First-principles data

* Ru(0001) with 6.0 Cl per nm² on its terrace, etch step *RuO2 + *Cl → RuO2Cl(g) (the Ru is an adatom, and takes Cl from the terrace), 1.01 nm² cell: RPBE//r2SCAN+rVV10 (remark: not checked against measurements; the open-shell product is less sure) reaction energy with the separated products as the final state 2.20 eV, desorption energy of the product molecule 1.81 eV, ΔE_des of the volatile product from its most stable adsorbed configuration located 2.22 eV